{"formula": "clean (10-10) surface of InN", "case": "reaction B(C2H5)3(g) → B(C2H5)2* + C2H5* (dissociative adsorption; B(C2H5)2 goes to the N atom and C2H5 to the In atom) at two bonded surface atoms (bare In and bare N), 1.61 nm² simulation cell", "xc": "rev-vdW-DF2//r2SCAN+rVV10", "remark": "r2SCAN+rVV10 missed its lab check on barriers", "activation energy from the adsorbed state [eV]": 0.38, "relative energy of the transition state (zero = separated reactants) [eV]": -1.20, "activation energy of the reverse reaction [eV]": 1.39}
{"formula": "Si(100)-(2×1) with two Cl atoms per dimer, one at each end", "case": "Si atom (in SiH3; bonded to 3 H, and to Cl of the surface) of reacted Si2H6 (split into ClH3Si (with Cl from the slab, with no bond to the surface) and SiH3 (on Si)), coverage 0.85 × 10¹⁴ cm⁻²", "xc": "HSE06 ΔSCF on r2SCAN+rVV10 geometries", "remark": "its lab check passed, but had no case like this; other products may be lower", "binding energy Eb of the silicon 2p3/2 level with respect to the vacuum level of the surface without adsorbates (calibrated to one measured line) [eV]": 106.83, "EB(Si 2p3/2) − EB(substrate Si 2p3/2) [eV]": 1.76}
{"formula": "Pt (platinum)", "sg": "Fm-3m", "case": "free-standing 1.76 nm thick (100) film, 9-layer slab at 300 K, current in the [011] direction", "xc": "PBEsol + non-self-consistent spin-orbit coupling", "remark": "not checked against measurements", "ballistic conductance per unit width at E − EF = -0.2 eV [G₀/nm]": 30.8, "ballistic conductance per unit width at E − EF = -0.1 eV [G₀/nm]": 31.7, "ballistic conductance per unit width at E − EF = +0.1 eV [G₀/nm]": 28.3, "ballistic conductance per unit width at E − EF = +0.2 eV [G₀/nm]": 25.9}
{"formula": "amorphous multicomponent oxide with In, Ga and Zn cations in a mole ratio of 10:1:1", "case": "In atom (bonded to 6 O; 2.60 Å from the defect) at interstitial H (charge +1; as a hydroxyl; nearest metals In at 2.6 Å, In at 2.6 Å, Ga at 2.7 Å, In at 3.1 Å and Zn at 3.2 Å)", "xc": "HSE06 on r2SCAN geometries", "remark": "such values missed their lab check, which had only other elements; a learned potential made the glass", "indium-115 quadrupolar coupling C_Q [MHz]": 152}
{"formula": "P21/c monoclinic phase of HfO2 with Lu dopants on 3.12% of cation sites and Nb co-dopants on 3.12%", "case": "cell and ions relaxed to zero stress, single Hf30LuNbO64 SQS cell", "xc": "r2SCAN+rVV10", "direction-averaged clamped-strain static permittivity": 17.7, "minimum principal value of the static relative permittivity tensor at fixed strain": 14.4, "intermediate principal static dielectric constant at constant strain": 18.5, "highest principal component of the static clamped-strain permittivity": 20.2}
{"formula": "atomistic model 4 of SiO2 on the basal planes of 4H-SiC", "case": "Si atom (bonded to 4 C at 1.83 to 1.90 Å; 1.8 Å from the defect's centre; 1.4 Å into the 4H-SiC from the interface at the C face (000-1) of 4H-SiC) at a C dangling bond (backed by three Si) (charge 0; spin moment 1 μB; 1.0 Å into the 4H-SiC from the interface at the C face (000-1) of 4H-SiC) in a stack", "xc": "r2SCAN ΔSCF on HSE06 geometries", "remark": "atoms' shifts narrowly missed their lab check; one small model of the interface; the mean of any spin-split line; the frozen core made Si's shifts 12% too large in test molecules", "XPS binding-energy shift of Si 2p from the same atom's defect-free value [eV]": -0.04}
{"formula": "Ar + Y system (two neutral atoms in free space)", "case": "lowest electronic state found, relative to the separated-atom limit", "xc": "scalar-relativistic MP2", "remark": "not checked against measurements", "pair interaction energy at an interatomic distance of 0.35 Å [eV]": 3518.3, "pair interaction energy at an interatomic distance of 0.4 Å [eV]": 2517.6, "pair interaction energy at an interatomic distance of 0.45 Å [eV]": 1788.6, "pair interaction energy at an interatomic distance of 0.5 Å [eV]": 1305.0, "pair interaction energy at an interatomic distance of 0.6 Å [eV]": 756.8, "pair interaction energy at an interatomic distance of 0.7 Å [eV]": 477.5}
{"formula": "Ni + Sb system (two neutral atoms in free space)", "case": "lowest electronic state found, interaction energy divided by the bare nuclear Coulomb repulsion", "xc": "scalar-relativistic r2SCAN", "remark": "not checked against measurements", "V(r)/[Z₁Z₂e²/(4πε₀r)] at a separation of 0.7 Å": 0.0225, "V(r)/[Z₁Z₂e²/(4πε₀r)] at a separation of 0.8 Å": 0.0157, "V(r)/[Z₁Z₂e²/(4πε₀r)] at a separation of 0.9 Å": 0.0111, "V(r)/[Z₁Z₂e²/(4πε₀r)] at a separation of 1 Å": 0.00770, "V(r)/[Z₁Z₂e²/(4πε₀r)] at a separation of 1.1 Å": 0.00524, "V(r)/[Z₁Z₂e²/(4πε₀r)] at a separation of 1.2 Å": 0.00354}
{"formula": "pseudomorphic Ir/Al(110)", "case": "film thickness 1 ML", "xc": "r2SCAN+rVV10", "remark": "the first layer mixes with or tears the substrate; includes a change of the substrate itself", "work function [eV]": 4.50, "minimum first-layer–substrate Al distance [Å]": 2.46, "magnitude of the Hirshfeld spin moment per top-layer atom [Bohr magnetons]": 0.00, "top-layer d-band center, εd − EF [eV]": -2.23}
{"formula": "the aqueous cleavage of the Si-N bond of Si(CH2SiH3)(OH)2-NHSiH3 (a cluster model of SiCN) by water", "case": "3 further explicit waters, in pure water, direct path with no adduct", "xc": "PBE0-D3(BJ)/SMD//B3LYP-D4", "remark": "this method missed its lab check", "Gibbs energy change ΔG for forming the prereaction complex from the separated reactants at 25 °C [kJ mol⁻¹]": 7.8, "G_rel of the TS (Si–O formation + Si–N scission + 3 H transfers, 25 °C, zero at isolated reactants) [kJ mol⁻¹]": 93.0, "ΔG of the product complex vs. separated reactants (25 °C) [kJ mol⁻¹]": -23.0}
{"formula": "Si0.5Ge0.5(100)-(2×1), with one Cl on each dimer atom", "case": "etch step (*Si)GeCl3 + HCl(g) → *SiH + GeCl4(g) (HCl breaking the last Ge-Si back bond; once the site has reacted with 2 Cl2), Ge site with initial d(Ge–Cl) = 2.17, 2.17, 2.17 Å and d(Ge–Si) = 2.52 Å, 1.22 nm² supercell", "xc": "HSE06-D3(BJ)//r2SCAN+rVV10 with a CCSD(T) cluster correction", "remark": "not checked against measurements; includes the strain of a crowded layer; one random arrangement of the alloy", "ΔE_ads before reaction (negative if bound) [eV]": -0.20, "ΔE (separated reactants → separated products) [eV]": -1.83, "final-state energy before desorption, relative to the separated reactants [eV]": -2.21, "reaction energy of the product desorption step [eV]": 0.38}
{"formula": "hydroxylated rutile SnO2(110), with 4.7 terminal OH and 4.7 bridging OH per nm², after adsorbing 6.2 HCl per nm²", "case": "in-plane supercell area: 1.29 nm2", "xc": "HSE06//r2SCAN+rVV10", "remark": "sensitive to the slab's thickness", "surface-modification-induced change in vacuum level relative to the electrostatic potential at the slab center [eV]": 1.19}
{"formula": "transition state for the gas-phase addition reaction OsO4 + Si2H6 → OsO2(SiH3O)2", "case": "on the singlet potential energy surface", "xc": "ωB97X-D3(BJ)", "magnitude of ν_imag [cm-1]": 437, "overall charge on the first reactant's atoms by Hirshfeld (stockholder) partitioning [e]": -0.03}
{"formula": "MgO (magnesia)", "case": "substitutional Ti impurity at the Mg site", "xc": "r2SCAN with HSE06 band edges", "remark": "such peaks were too low in GaN; this method missed its lab check on levels", "emission peak energy for radiative hole capture in charge state +1 [eV]": 2.26}
{"formula": "gas-phase dissociative electron attachment e⁻ + AlHMe2 → AlHMe⁻ + CH3", "xc": "ωB97M-V//ωB97X-D3(BJ)", "remark": "not checked against measurements", "thermodynamic energy threshold E_thr at 0 K [eV]": 2.65}
{"formula": "hydroxylated wurtzite ZnO(0001) with a bridging OH density of 5.6 × 10¹⁴ cm⁻²", "case": "C atom (in C2H5S; bonded to 3 H and C) of the adsorbed product of the step OH* + EtSH → SEt* + H2O, coverage 0.92 × 10¹⁴ cm⁻²", "xc": "HSE06 ΔSCF on r2SCAN+rVV10 geometries", "remark": "its lab check passed, but had no case like this; the slab has an unscreened polarization field; the slab's own field lowers the top's lines by roughly 0.2 eV against the substrate's; the product may have lower forms", "binding energy Eb of the carbon 1s level with respect to the vacuum level of the surface without adsorbates (calibrated to one measured line) [eV]": 288.86}
{"formula": "a-InGaZnO4 at a low density of 5.24 g/cm³", "case": "Ga atom (with a share of the trapped electrons; neighbours O at 1.88, 1.90 and 1.96 Å; nearest metal Zn at 2.51 Å; 1.62 Å from the defect) at an O vacancy (charge 0; the missing O was bonded to 2 In, 1 Ga and 1 Zn; nearest metals Ga at 1.6 Å, Zn at 1.7 Å, In at 2.5 Å, In at 3.2 Å and Ga at 3.8 Å)", "xc": "r²SCAN", "remark": "such values missed their lab check; a learned potential made the glass", "⁷¹Ga NMR quadrupolar coupling parameter C_Q [MHz]": -20.6, "EFG asymmetry parameter η": 0.60}
{"formula": "amorphous Ga-Zn oxide (Ga:Zn = 1:2)", "case": "O atom (bonded to 3 Zn; 2.73 Å from the defect) at an O vacancy holding two H (charge +2; as one H on metal and a hydroxyl; the missing O was bonded to 1 Ga and 3 Zn; nearest metals Ga at 1.9 Å, Zn at 1.9 Å, Zn at 2.1 Å, Zn at 2.8 Å and Zn at 3.3 Å)", "xc": "LAK on r2SCAN geometries", "remark": "such values missed their lab check; a learned potential made the glass", "NQCC C_Q for ¹⁷O [MHz]": 4.38}
{"formula": "stack of two identically oriented WSe2 monolayers gliding from the AbA BcB to the AbA CaC arrangement", "case": "in-plane lattice strained -4% along both axes, site letters run upward, cations lowercase and anions uppercase", "xc": "rev-vdW-DF2", "remark": "not checked against measurements", "in-plane lattice parameter a constrained to the monolayer value with the stated strain applied [Å]": 3.167, "change in electrostatic potential difference across the slab (vacuum above minus vacuum below) [mV]": 74.0, "out-of-plane 2D switchable polarisation (magnitude of ΔPz/2) [pC/m]": 0.328, "2D elastic stiffness constant C11 of the monolayer [N/m]": 172.1, "2D elastic stiffness constant C12 of the monolayer [N/m]": 30.0}
{"formula": "gas-phase dissociative ionization e⁻ + Ta(NEtMe)3 → Ta(NEtMe)2⁺ (rearranged) + NEtMe + 2 e⁻", "xc": "ωB97M-V//ωB97X-D3(BJ)", "remark": "not checked against measurements; a ground state's spin is unsure", "thermodynamic energy threshold E_thr at 0 K [eV]": 9.18}
{"formula": "monoclinic ZrO2(-111) hydroxylated to 4.5 bridged OH groups/nm²", "case": "C atom (in C9H17N2Zr; bonded to H, 2 C and Zr; one of 5 alike) of the adsorbed product of the step O-H* + ZrCp(NMe2)3 → O-Zr(C5H5)(NMe2)2* + HNMe2, coverage 0.75 × 10¹⁴ cm⁻²", "xc": "PBEsol ΔSCF on r2SCAN+rVV10 geometries", "remark": "its lab check passed, but had no case like this; the product may have lower forms", "binding energy Eb of the carbon 1s level with respect to the vacuum level of the surface without adsorbates (calibrated to one measured line) [eV]": 289.28}
{"formula": "wurtzite ZnO with Mg on 25% of the cation sites, with the dopants filling whole columns along c", "case": "stress-free, Zn36Mg12O48 cell", "xc": "DFT-LDA", "remark": "the same calculation in HSE06 missed its lab check", "theoretical energy gap (counting any defect levels) [eV]": 1.37}
{"formula": "Ir(Me-amd) adsorbed on Ir(111)", "case": "Me-amd: N,N'-dimethylacetamidinate", "xc": "rev-vdW-DF2", "shortest adsorbate-surface Ir-Ir bond length [Å]": 2.43, "Ir–N bond distance in the adsorbate [Å]": 2.05, "max. C-N bond length (adsorbate) [Å]": 1.45, "Ir–C bond distance in the adsorbate [Å]": 2.45, "d_C–C of the adsorbed species [Å]": 1.49}
{"formula": "H2* + O* → OH* + H* on an Al-terminated RuAl(100) slab", "xc": "r2SCAN+rVV10//rev-vdW-DF2", "remark": "not checked against measurements", "reaction energy with each species adsorbed separately [eV]": -0.45}
{"formula": "clean W(110) versus hydroxylated monoclinic ZrO2(-111) with bridging OH at 4.5 per nm²", "case": "initial uptake of tetrakis(dimethylamido)hafnium after the inhibitor trimethoxy(propyl)silane (100 Pa; a full layer wherever it stays), precursor pressure of 10 Pa", "xc": "transition-state theory on r2SCAN+rVV10 (no better than guessing on published processes)", "remark": "this method missed its lab check on sticking probabilities; first steps on ideal surfaces, not a film's selectivity; this approach missed its lab check on selectivity; uptake on ZrO2 may be too low", "log10 of the uptake selectivity for W(110) over ZrO2 (ratio of rates) at 150 °C": 33.2}
{"formula": "an O vacancy near the interface of amorphous SiO2 on amorphous InGaZnO4 (model 2)", "case": "5.4 Å into the amorphous SiO2 from interface 1, total charge 0, reaction: Si-Si + HF → Si-F + H-Si", "xc": "HSE", "remark": "one path at one site in one model; not checked against measurements", "energy change from the isolated neutral site and gaseous HF to the initial state [eV]": -0.29, "ETS − E(site⁰) − E(HF, gas) [eV]": 1.80, "EFS relative to neutral site + HF(g) [eV]": -1.02}
{"formula": "amorphous Al2O3 with 7.2 OH/nm²", "case": "reaction Mo(MeCp)(CO)2(NO) → Mo(MeCp)(CO)(NO)* + CO (Mo(MeCp)(CO)2(NO) = dicarbonyl(methylcyclopentadienyl)(nitrosyl)molybdenum) at a full inhibitor layer of acetylacetone (enol) (bound by Hacac + OH* → C5H7O2* + H2O; 3.6 per nm²), less one molecule per cell,, lateral cell area 1.11 nm², under 10 Pa of gas", "xc": "transition-state theory on rev-vdW-DF2//r2SCAN+rVV10", "remark": "not checked against measurements; one patch of a glass that a learned potential made; the slab has a lower form; with estimated vibrations", "log10 of the net rate per site in s⁻¹ at 150 °C, for this reaction in the absence of competing ones": -23.6, "log10 of the net rate per site in s⁻¹ at 250 °C, for this reaction in the absence of competing ones": -19.6, "log10 of the net rate per site in s⁻¹ at 350 °C, for this reaction in the absence of competing ones": -16.9}
{"formula": "AlCl3(a) → AlCl2(a) + Cl(a) on CoAl(110)-Al/Co", "xc": "harmonic transition-state theory on r2SCAN+rVV10//rev-vdW-DF2", "remark": "the same calculation in rev-vdW-DF2 missed its lab check on barriers; it probably has a faster way to split; DFT didn't follow the whole path; the slab's lower magnetic state isn't used", "base-10 logarithm of the forward reaction rate constant in s⁻¹ at 200 °C": 10.2, "base-10 logarithm of the forward reaction rate constant in s⁻¹ at 300 °C": 10.6, "base-10 logarithm of the forward reaction rate constant in s⁻¹ at 400 °C": 10.9, "log₁₀(k_−1/s⁻¹), reverse step, per site with θ = 1 for each reacting adsorbate, T = 300 °C": 5.2, "log₁₀ of the surface reaction probability per collision from the gas phase at 300 °C": 0.0}
{"formula": "gaseous RhO3⁻", "case": "triplet, anion of: rhodium trioxide", "xc": "ωB97X-D3(BJ)", "Rh Hirshfeld charge [e]": 0.44, "Hirshfeld charge per O atom [e]": -0.48, "Hirshfeld spin population ρ_spin(Rh)": 0.87, "Hirshfeld spin population on each O atom": 0.38}
{"formula": "S + Au system (two neutral atoms in free space)", "case": "lowest-energy state found, classical scattering from the repulsive branch, as a function of c.m. collision energy", "xc": "scalar-relativistic CCSD(T)", "remark": "not checked against measurements", "σMT(E = 100 eV) [Å²]": 4.08, "σMT(E = 300 eV) [Å²]": 2.60, "σMT(E = 1000 eV) [Å²]": 1.42}
{"formula": "the gas-phase dissociative electron attachment e⁻ + SiMe(NC4H8) → Si(NC4H8) + CH3⁻", "case": "ligand: pyrrolidino", "xc": "B2GP-PLYP-D3(BJ)//ωB97X-D3(BJ)", "remark": "not checked against measurements", "thermodynamic energy threshold E_thr at 0 K [eV]": 3.05}
{"formula": "Al3Hf", "sg": "I4/mmm", "case": "antisite disorder, D022 structure, long-range order parameter 0.00, where 1 is ordered and 0 random", "xc": "GGA-PBEsol", "remark": "a cell changed shape, which a film might not allow", "Fermi-level DOS per atom [states/(eV atom)]": 0.50, "E − E_perfect per atom [eV atom⁻¹]": 0.226}